{"compound": "intermetallic MnFeCo6", "space_group": "P4/mmm", "method": "DFT (PBE)", "electronic density of states near the Fermi level (within about 0.2 eV) [states/eV per atom]": 1.459, "spin polarization near the Fermi level [%]": -13.69, "largest atomic spin magnetic moment [μ_B]": 2.550}
{"compound": "Li6S2HI", "space_group": "C2", "method": "HSE06@PBE", "computed E_g^dir [eV]": 4.749}
{"compound": "ZrSe2", "space_group": "P42/nmc", "method": "PET-OMat-S (machine-learned potential)", "remark": "doubtful: it includes the strain energy of another functional's geometry", "relative total energy (P21/c phase taken as zero) [meV per atom]": 162.1}
{"compound": "BaSnZr2O6", "space_group": "Pmm2", "system": "-0.5% biaxial strain in the (001) plane", "method": "PET-MAD-S 1.6 (machine-learned potential)", "volume [A^3/atom]": 14.7}
{"compound": "BiTe (bismuth monotelluride)", "space_group": "Fm-3m", "system": "+0.5% biaxial strain parallel to (110)", "method": "PET-OMAD-S (machine-learned potential)", "ΔE vs. the undeformed cell [meV per atom]": 0.147, "average in-plane stress (σ_xx + σ_yy)/2 (tensile > 0) [GPa]": 0.149}
{"compound": "CsCl-type caesium iodide", "experiment": "band gap 6.2 eV", "method": "HSE06@PBE", "computed E_g^dir [eV]": 4.781}
{"compound": "HfMoN2 (hafnium molybdenum nitride)", "space_group": "P3m1", "system": "-0.8% biaxial strain parallel to (0001)", "method": "MACE-MPA-0 (machine-learned potential)", "ΔE vs. the undeformed cell [meV per atom]": 1.790, "average in-plane stress (σ_xx + σ_yy)/2 (tensile > 0) [GPa]": -3.274}
{"compound": "Sr2ZrHfO6", "space_group": "P4/mmm", "system": "on the lattice of Sr2ZrTiO6", "method": "DFT (PBE)", "average nearest-neighbor distance [Å]": 2.192, "average distance from the Hf site to its 6 nearest neighbors [Å]": 2.025}
{"compound": "α-moly disilicide", "space_group": "I4/mmm", "system": "at a pressure of 12 GPa", "experiment": "MoSi2 (C11, tetragonal, I4/mmm) at ambient pressure: density 6.24 g/cm³ (X-ray); MoSi2 (C11b, I4/mmm) at ambient pressure: a = 3.19, c = 7.83 Å", "method": "DFT (PBEsol)", "lattice parameter a [Å]": 3.138, "c-axis length [Å]": 7.720, "D_calc [g/cm³]": 6.646, "average nearest-neighbor distance [Å]": 2.560, "d_min(Mo–first shell) [Å]": 2.561, "d_max from Mo to its first coordination shell [Å]": 2.580}
{"compound": "WMoSe4", "space_group": "P-6m2", "system": "-2.25% uniaxial strain along [0001]", "method": "CHGNet 0.3.0+D3(BJ) (machine-learned potential)", "remark": "without LO-TO splitting", "highest optical phonon frequency at Γ [cm-1]": 304}
{"compound": "Co2RhNiP2 (cobalt rhodium nickel phosphide)", "space_group": "P-62m", "method": "SevenNet-l3i5 (machine-learned potential)", "lowest zone-centre optic mode frequency (negative when imaginary) [cm-1]": -92.44}
{"compound": "Li3Fe3TiO8", "space_group": "R-3m", "method": "PBE+U", "volume [A^3/atom]": 10.1}